DFT-LDA gives Al substituting for Si (site 4 of 4) in Sn3Si4Ge7 (space group Imm2) (1 in 8) (remark: doubtful: it includes the strain energy of another functional's geometry) a ΔE_sub of 0.10 eV.

vdW-DF2 gives zinc replacing aluminum (next to 12 Al) in Al7Au (space group Fm-3m) (substituted fraction x = 1/56) a ΔE_sub of 0.20 eV.

r2SCAN-L predicts that tin replacing silicon in beta-ZrSi (space group Cmcm) (substituted fraction x = 1/12) (remark: doubtful: it includes the strain energy of another functional's geometry) has a ΔE_sub of 1.57 eV.

r2SCAN+D3(BJ) predicts that copper replacing lithium (13-fold site) in Li2Sb (space group P31c) (substituted fraction x = 1/36) (remark: doubtful) has a ΔE_sub of 1.67 eV.